DFT results

HSE gives an O vacancy near the interface of SiO2 on Si(001) (0.6 Å into the amorphous SiO2 from interface 2, at a site bonded to 2 Si) (remark: one site in one model) a total spin magnetic moment (q = 0) of 0.00 μB and a shortest Si···Si separation across the vacancy, charge state 0 of 2.57 angstrom. HSE predicts that an O vacancy with added SH near the a-Al$_{2}$O$_{3}$/a-InGaZnO$_{4}$ interface (d$_{int}$ = 0.6 Å (in a-Al$_{2}$O$_{3}$, from interface #1)) (remark: one site in one model; the passivant doesn't stay bonded at the defect) has a total spin magnetic moment (q = +3) of 0.00 μB. HSE predicts that a vacancy of Pt beside a vacancy of Se in free-standing monolayer 1T-PtSe2 (remark: such sites, shapes and spins missed their lab check) has a spin magnetic moment per supercell, charge state +1 of 1 μB, a spin magnetic moment per supercell, charge state -1 of 1 μB and a spin magnetic moment per supercell, charge state -2 of 0.0 μB. HSE predicts that a Si dangling bond (backed by three N) with added H near the interface of SiO2 on Si3N4 (d$_{int}$ = 2.0 Å (in a-Si$_{3}$N$_{4}$, from interface #1)) (remark: one site in one model) has a total spin magnetic moment (q = 0) of 0.00 μB. HSE predicts that a vacancy of S beside a vacancy of S in the same plane in free-standing monolayer WSSe (Janus 2H) (remark: such sites, shapes and spins missed their lab check) has a spin magnetic moment per supercell, charge state +1 of 1 μB, a spin magnetic moment per supercell, charge state 0 of 0.0 μB and a spin magnetic moment per supercell, charge state -1 of 1 μB. HSE gives OH-for-Se substitution in a free-standing octahedral (1T) SnSe$_{2}$ monolayer (remark: a carrier spreads over the cell; such sites, shapes and spins missed their lab check) a spin magnetic moment per supercell, charge state 0 of 1 μB. HSE gives an O vacancy near the interface of SiO$_{2}$ on the ±c polar faces of 4H-SiC (3.1 Å from interface 1 on the amorphous SiO$_{2}$ side, Si-face (0001) 4H-SiC/SiO$_{2}$ interface, bonded to 2 Si atoms) (remark: one site in one model) a total spin magnetic moment (q = +1) of 1 μB, a shortest Si···Si separation across the vacancy, charge state +1 of 4.29 angstrom and a Hirshfeld spin moment of the Si atom carrying the most spin, charge state +1 of 0.65 μB. HSE gives V_O near the a-SiO$_{2}$/a-InGaZnO$_{4}$ interface (1.3 Å deep in the a-InGaZnO$_{4}$ layer measured from interface 1, bonded to 1 Ga and 2 In) (remark: one site in one model) a total spin magnetic moment (q = +2) of 0.00 μB and a shortest In···In separation across the vacancy, charge state +2 of 3.90 angstrom.